Simulation summary

Within derived from AMSET without the carriers' screening of phonons (r2SCAN's bands fitted to HSE06's, with spin-orbit coupling), and from the phonons' Boltzmann equation (r2SCAN), KSi [I41/acd] is found to have a maximum p-type thermoelectric figure of merit at 600 K (κ_L scaled from 300 K) of 0.162.
Within derived from AMSET without the carriers' screening of phonons (r2SCAN's bands fitted to HSE06's, with spin-orbit coupling), and from the phonons' Boltzmann equation (r2SCAN+D4), Bi2S2Se [R-3m] is found to have a maximum p-type thermoelectric figure of merit at 600 K (κ_L scaled from 300 K) of 0.604.
Ba2InSe5Y [Cmc21] was studied in derived from AMSET without the carriers' screening of phonons (r2SCAN's bands fitted to HSE06's, with spin-orbit coupling), and from the phonons' Boltzmann equation (r2SCAN), where its maximum p-type thermoelectric figure of merit at 600 K (κ_L scaled from 300 K) equals 0.158.
KLuTe3Zn [Cmcm] was studied in derived from AMSET without the carriers' screening of phonons (r2SCAN's bands fitted to HSE06's, with spin-orbit coupling), and from the phonons' Boltzmann equation (r2SCAN+rVV10), where its maximum p-type thermoelectric figure of merit at 600 K (κ_L scaled from 300 K) equals 0.314.
Within derived from AMSET without the carriers' screening of phonons (r2SCAN's bands fitted to HSE06's, with spin-orbit coupling), and from the phonons' Boltzmann equation (r2SCAN), AgAl2CuS4 [I-4] (temperature: 600, bands: hse06, carriers: holes, doping: 19) is found to have a maximum p-type thermoelectric figure of merit at 600 K (κ_L scaled from 300 K) of 0.348.
ordered Cd0.25Zn0.75Se [Pmn21] was studied in derived from AMSET without the carriers' screening of phonons (r2SCAN's bands fitted to HSE06's, with spin-orbit coupling), and from the phonons' Boltzmann equation (r2SCAN), where its maximum p-type thermoelectric figure of merit at 600 K (κ_L scaled from 300 K) equals 0.115.
Within derived from AMSET without the carriers' screening of phonons (r2SCAN's bands fitted to HSE06's, with spin-orbit coupling), and from the phonons' Boltzmann equation (r2SCAN), CaO3Sn2 [Pnma] is found to have a maximum p-type thermoelectric figure of merit at 600 K (κ_L scaled from 300 K) of 0.094.
hexagonal O2SY2 [P-3m1] was studied in derived from AMSET without the carriers' screening of phonons (r2SCAN's bands fitted to HSE06's, with spin-orbit coupling), and from the phonons' Boltzmann equation (r2SCAN+rVV10), where its maximum p-type thermoelectric figure of merit at 600 K (κ_L scaled from 300 K) equals 0.0362.
Within derived from AMSET without the carriers' screening of phonons (r2SCAN's bands fitted to HSE06's, with spin-orbit coupling), and from the phonons' Boltzmann equation (r2SCAN), Al2Fe3Si3 [P-1] is found to have a maximum p-type thermoelectric figure of merit at 600 K (κ_L scaled from 300 K) of 0.228.
Within derived from AMSET without the carriers' screening of phonons (r2SCAN's bands fitted to HSE06's, with spin-orbit coupling), and from the phonons' Boltzmann equation (r2SCAN+rVV10), CdZn4Te5 [P3m1] is found to have a maximum p-type thermoelectric figure of merit at 600 K (κ_L scaled from 300 K) of 0.062.
Within derived from AMSET without the carriers' screening of phonons (r2SCAN's bands fitted to HSE06's, with spin-orbit coupling), and from the phonons' Boltzmann equation (r2SCAN), CuAl5S8 [F-43m] is found to have a maximum p-type thermoelectric figure of merit at 600 K (κ_L scaled from 300 K) of 0.189.
Within derived from AMSET without the carriers' screening of phonons (r2SCAN's bands fitted to HSE06's, with spin-orbit coupling), and from the phonons' Boltzmann equation (r2SCAN), GaNaTe4Zn2 [I-42m] is found to have a maximum p-type thermoelectric figure of merit at 600 K (κ_L scaled from 300 K) of 0.485.
half-Heusler HfPdSn [F-43m] was studied in derived from AMSET without the carriers' screening of phonons (r2SCAN's bands fitted to HSE06's, with spin-orbit coupling), and from the phonons' Boltzmann equation (r2SCAN), where its maximum p-type thermoelectric figure of merit at 600 K (κ_L scaled from 300 K) equals 0.445.
ZnInSbTe [R3m] was studied in derived from AMSET without the carriers' screening of phonons (r2SCAN's bands fitted to HSE06's, with spin-orbit coupling), and from the phonons' Boltzmann equation (r2SCAN+rVV10), where its maximum p-type thermoelectric figure of merit at 600 K (κ_L scaled from 300 K) equals 0.175.
ordered Hg0.25Zn0.75S [Pmn21] was studied in derived from AMSET without the carriers' screening of phonons (r2SCAN's bands fitted to HSE06's, with spin-orbit coupling), and from the phonons' Boltzmann equation (r2SCAN), where its maximum p-type thermoelectric figure of merit at 600 K (κ_L scaled from 300 K) equals 0.234.
GeO3Ti [R-3] was studied in derived from AMSET without the carriers' screening of phonons (r2SCAN's bands fitted to HSE06's, with spin-orbit coupling), and from the phonons' Boltzmann equation (r2SCAN+U+rVV10), where its maximum p-type thermoelectric figure of merit at 600 K (κ_L scaled from 300 K) equals 0.0245.
AlCNSi [Pmn21] (temperature: 600, bands: hse06, carriers: holes, doping: 19) was studied in derived from AMSET without the carriers' screening of phonons (r2SCAN's bands fitted to HSE06's, with spin-orbit coupling), and from the phonons' Boltzmann equation (r2SCAN), where its maximum p-type thermoelectric figure of merit at 600 K (κ_L scaled from 300 K) equals 0.0033.
Within derived from AMSET without the carriers' screening of phonons (r2SCAN's bands fitted to HSE06's, with spin-orbit coupling), and from the phonons' Boltzmann equation (r2SCAN), MgTe [F-43m] is found to have a maximum p-type thermoelectric figure of merit at 600 K (κ_L scaled from 300 K) of 0.061.
GeTe4Ti [Cmc21] was studied in derived from AMSET without the carriers' screening of phonons (r2SCAN's bands fitted to HSE06's, with spin-orbit coupling), and from the phonons' Boltzmann equation (r2SCAN+rVV10), where its maximum p-type thermoelectric figure of merit at 600 K (κ_L scaled from 300 K) equals 0.532.
KSbSn [P63mc] was studied in derived from AMSET without the carriers' screening of phonons (r2SCAN's bands fitted to HSE06's, with spin-orbit coupling), and from the phonons' Boltzmann equation (r2SCAN), where its maximum p-type thermoelectric figure of merit at 600 K (κ_L scaled from 300 K) equals 0.495.
Within derived from AMSET without the carriers' screening of phonons (r2SCAN's bands fitted to HSE06's, with spin-orbit coupling), and from the phonons' Boltzmann equation (r2SCAN+rVV10), ordered In0.2Al0.8Sb [Imm2] is found to have a maximum p-type thermoelectric figure of merit at 600 K (κ_L scaled from 300 K) of 0.179.
Within derived from AMSET without the carriers' screening of phonons (r2SCAN's bands fitted to HSE06's, with spin-orbit coupling), and from the phonons' Boltzmann equation (r2SCAN+rVV10), RbK2Ag3As2 [R-3m] is found to have a maximum p-type thermoelectric figure of merit at 600 K (κ_L scaled from 300 K) of 0.438.
Within derived from AMSET without the carriers' screening of phonons (r2SCAN's bands fitted to HSE06's, with spin-orbit coupling), and from the phonons' Boltzmann equation (r2SCAN+rVV10), AgGaSeTe [I212121] is found to have a maximum p-type thermoelectric figure of merit at 600 K (κ_L scaled from 300 K) of 1.13.
orthorhombic Bi2Se3 [Pnma] was studied in derived from AMSET without the carriers' screening of phonons (r2SCAN's bands fitted to HSE06's, with spin-orbit coupling), and from the phonons' Boltzmann equation (r2SCAN+rVV10), where its maximum p-type thermoelectric figure of merit at 600 K (κ_L scaled from 300 K) equals 0.57.